Calculated properties

[SG4] Ca8AgPd3 (space group P422): mean density of states in a window of roughly ±0.4 eV centred on EF = 0.679 states/eV per atom